Calculated properties

crystal & system & theory & remark & result \\
\hline
bare Re(0001) & ordered monolayer of the thiol C4H10S (R-SH → RS* + ½ H2, R = butyl), 5.08 molecules per nm², 1 per cell & rev-vdW-DF2 & - & count of tail torsion angles in the gauche state 0 per cell; average number of bonds anchoring the adsorbate to the surface 3 per molecule; average distance from the adsorbate's S to the surface Re atoms it is bonded to 2.61 Å \\
bare Rh(111) surface & ordered monolayer of the carboxylic acid C12H24O3 (R-COOH → RCOO* + ½ H2, R = 11-hydroxyundecyl), molecular coverage 4.02 nm⁻², 1 per periodic cell & rev-vdW-DF2 & - & count of tail torsion angles in the gauche state 0 per cell; average number of bonds anchoring the adsorbate to the surface 2 per molecule; average distance from the adsorbate's O to the surface Rh atoms it is bonded to 2.08 Å \\
bare Ir(111) surface & ordered monolayer of the carboxylic acid C13H23F3O2 (R-COOH → RCOO* + ½ H2, R = 12,12,12-trifluorododecyl), molecular coverage 4.49 nm⁻², 2 per periodic cell & rev-vdW-DF2 & - & count of tail torsion angles in the gauche state 0 per cell; average number of bonds anchoring the adsorbate to the surface 2 per molecule; average distance from the adsorbate's O to the surface Ir atoms it is bonded to 2.11 Å \\
clean (110) facet of NiAl & ordered monolayer of the carboxylic acid C12H24O3 (R-COOH → RCOO* + ½ H2, R = 11-hydroxyundecyl), molecular coverage 3.46 nm⁻², 2 per periodic cell & rev-vdW-DF2 & - & count of tail torsion angles in the gauche state 0 per cell; average number of bonds anchoring the adsorbate to the surface 2 per molecule; average distance from the adsorbate's O to the surface Al atoms it is bonded to 1.91 Å \\
bare RuO2(110) & ordered monolayer of the amine C8H19N (R-NH2 → RNH2*, R = octyl), 2.55 molecules per nm², 1 per cell & rev-vdW-DF2 & r2SCAN+rVV10's magnetism here may be an artefact; without spin, though the layer may be magnetic & count of tail torsion angles in the gauche state 0 per cell; average number of bonds anchoring the adsorbate to the surface 1 per molecule; adsorbate nitrogen to surface ruthenium bond length 2.14 Å \\
bare rutile TiO2(110) & ordered monolayer of the amine C10H6F17N (R-NH2 → RNH2*, R = 1H,1H,2H,2H-perfluorodecyl), 2.09 molecules per nm², 2 per cell & rev-vdW-DF2 & sensitive to the slab's thickness & count of tail torsion angles in the gauche state 0 per cell; average number of bonds anchoring the adsorbate to the surface 1 per molecule; average distance from the adsorbate's N to the surface Ti atoms it is bonded to 2.27 Å \\
bare Co(0001) surface & ordered monolayer of the phosphonic acid C11H26NO3P (R-PO(OH)2 → RPO3H* + ½ H2, R = 11-aminoundecyl), molecular coverage 3.17 nm⁻², 1 per periodic cell & rev-vdW-DF2 & - & count of tail torsion angles in the gauche state 0 per cell; average number of bonds anchoring the adsorbate to the surface 2 per molecule; average distance from the adsorbate's O to the surface Co atoms it is bonded to 2.00 Å \\
clean (100) facet of MgO & ordered monolayer of the phosphonic acid C12H27O3P (R-PO(OH)2 → RPO3H* + H*, R = dodecyl, H* on a surface anion), molecular coverage 4.55 nm⁻², 2 per periodic cell & rev-vdW-DF2 & protons moved, so the layer isn't quite the equation's product; the molecules pull a cation off the surface, and may etch it & count of tail torsion angles in the gauche state 0 per cell; average number of bonds anchoring the adsorbate to the surface 3.5 per molecule; average distance from the adsorbate's O to the surface Mg atoms it is bonded to 2.10 Å \\
bare Cu(100) & ordered monolayer of the alcohol C12H26O (R-OH → RO* + ½ H2, R = dodecyl), 3.94 molecules per nm², 1 per cell & rev-vdW-DF2 & - & count of tail torsion angles in the gauche state 0 per cell; average number of bonds anchoring the adsorbate to the surface 2 per molecule; average distance from the adsorbate's O to the surface Cu atoms it is bonded to 1.97 Å \\
clean wz-ZnO(10$\bar{1}$0) surface & ordered monolayer of the sulfonic acid C4H10O3S (R-SO3H → RSO3* + H*, R = butyl, H* on a surface anion), molecular coverage 2.39 nm⁻², 2 per periodic cell & rev-vdW-DF2 & - & count of tail torsion angles in the gauche state 0 per cell; average number of bonds anchoring the adsorbate to the surface 2 per molecule; average distance from the adsorbate's O to the surface Zn atoms it is bonded to 2.02 Å \\